Simulation summary

When Ta2Nb3N5 (C2/m) is calculated with r2SCAN, the shortest distance from N to its first shell of neighbours is 2.119 Å and the longest distance from N to its first shell of neighbours is 2.271 Å.

We ran rVV10 on AlB3N4 (C2/m) and found that its shortest distance from N to its first shell of neighbours is 1.445 Å and its longest distance from N to its first shell of neighbours is 1.560 Å.

We ran PBEsol on AlN6Sc5 (C2/m) and found that its shortest distance from N to its first shell of neighbours is 2.132 Å and its longest distance from N to its first shell of neighbours is 2.251 Å.

We ran PBE on GeSi2N4 (Pm) and found that its shortest distance from N to its first shell of neighbours is 1.727 Å and its longest distance from N to its first shell of neighbours is 1.849 Å.

We ran PBEsol on ZnGeN2 (R3m) (-2% uniaxial strain along [0001]) (remark: doubtful) and found that its shortest distance from N to its first shell of neighbours is 1.774 Å.

We ran PBEsol on GeSi5N8 (Pm) and found that its shortest distance from N to its first shell of neighbours is 1.720 Å and its longest distance from N to its first shell of neighbours is 1.834 Å.

We ran PBEsol on InGaAl4N6 (Cm) and found that its shortest distance from N to its first shell of neighbours is 1.865 Å and its longest distance from N to its first shell of neighbours is 2.113 Å.

We ran PBEsol on Sc4AlInN6 (C2/m) and found that its shortest distance from N to its first shell of neighbours is 2.068 Å and its longest distance from N to its first shell of neighbours is 2.395 Å.

We ran PBE on Ga2InN3 (Cm) and found that its shortest distance from N to its first shell of neighbours is 1.948 Å and its longest distance from N to its first shell of neighbours is 2.201 Å.

When MoN3NbZr (P21/m) is calculated with PBEsol, the shortest distance from N to its first shell of neighbours is 2.155 Å and the longest distance from N to its first shell of neighbours is 2.248 Å.

When Al3Ga2NP4 (Cm) is calculated with PBEsol, the shortest distance from N to its first shell of neighbours is 1.916 Å and the longest distance from N to its first shell of neighbours is 2.058 Å.

We ran PBE on Hf2Mo3N8Ti3 (Pm) and found that its shortest distance from N to its first shell of neighbours is 2.068 Å and its longest distance from N to its first shell of neighbours is 2.537 Å.

When AlGaInN3 (Cm) is calculated with PBEsol, the shortest distance from N to its first shell of neighbours is 1.869 Å and the longest distance from N to its first shell of neighbours is 2.147 Å.

When ScAlN2 (C2/m) is calculated with PBE, the shortest distance from N to its first shell of neighbours is 2.057 Å and the longest distance from N to its first shell of neighbours is 2.282 Å.

When N4OSTi4 (Cm) is calculated with PBE, the shortest distance from N to its first shell of neighbours is 1.904 Å and the longest distance from N to its first shell of neighbours is 1.936 Å.

When Ga2N4ScY (Cm) is calculated with PBE, the shortest distance from N to its first shell of neighbours is 1.983 Å and the longest distance from N to its first shell of neighbours is 2.341 Å.